{"compound": "hexagonal YGaO3", "space_group": "P63cm", "system": "Be substituting for Ga, 1 in 6", "method": "DFT-r2SCAN", "net spin moment of the cell [μB]": 1, "largest spin moment on one atom [μB]": 0.600}
{"compound": "Rh-Co compound Rh3Co4", "space_group": "R-3m, #166", "method": "DFT-r2SCAN", "density of states within about 0.2 eV of the Fermi level [states/eV per atom]": 1.005, "spin polarisation near the Fermi level [%]": -63.80, "largest spin moment on one atom [μB]": 2.156}
{"compound": "Hf-Mn compound Hf4Mn", "space_group": "I4/m, #87", "system": "Zr-on-Hf substitution (Zr_Hf), 1 in 20", "method": "r2SCAN-L", "density of states within about 0.4 eV of the Fermi level [states/eV per atom]": 0.989}
{"compound": "Rh-Pt-Ni-Ga compound RhPtNiGa", "space_group": "F-43m, #216", "system": "(110) surface plane, 4.2 Å film", "method": "DFT-r2SCAN", "remark": "doubtful", "work function [eV]": 4.86}
{"compound": "InGa5Se5S", "space_group": "Cm", "system": "sheet, 2 layers", "method": "PET-MAD-S 1.6+D3(BJ) (machine-learned potential)", "cleavage energy [J/m²]": 0.30}
{"compound": "tantalum vanadium nitride Ta2VN3", "space_group": "R32, #155", "method": "DFT-r2SCAN", "density of states within about 0.4 eV of the Fermi level [states/eV per atom]": 0.074, "shear modulus (Hill average) [GPa]": 250.4, "Young's modulus (Hill average) [GPa]": 607.9, "energy of mixing from TaN and VN in the P-6m2 structure [meV/atom]": 16.14, "Poisson's ratio (Hill average)": 0.214, "longitudinal speed of sound in a polycrystal [km/s]": 7.425}
{"compound": "AgFSrTe", "space_group": "P4/nmm, #129", "system": "Sb-on-Te substitution (Sb_Te), 1 in 8", "method": "DFT-HSE06", "calculated widest gap near the Fermi level [eV]": 1.490, "calculated gap between filled and empty levels [eV]": 0.000, "largest spin moment on one atom [μB]": 0.282}
{"compound": "Y-Rh-In-Ga compound YRhInGa4", "space_group": "P4/mmm, #123", "system": "Sn-on-Ga substitution (Sn_Ga), 1 in 16", "method": "DFT-r2SCAN", "density of states within about 0.4 eV of the Fermi level [states/eV per atom]": 0.296}